Within HSE06 hybrid DFT, a Bi–S defect pair (Bi_Ge–S_Ge) in Ge (at the measured lattice, charge 0, spin 1/2, about Cs symmetry, nucleus: Ge with 4 Ge at 2.45 Å, 6.22 Å from the atom with the most spin) (remark: this charge is never the stable one; sensitive to the k-mesh; the isotropic part lacks core polarization) is found to have a principal HFCC A(⁷³Ge), smallest in magnitude of -8.11 MHz, a principal HFCC A(⁷³Ge), intermediate in magnitude of -8.23 MHz and a germanium-73 hyperfine interaction along the principal axis of strongest coupling of -9.12 MHz.